compound	symmetry	system	theory	N(E) within ~0.2 eV of EF [states/eV per atom]
orthorhombic NiSi	Pnma	sheared by +1.8% between the [001] and [100] axes	HSEsol	0.185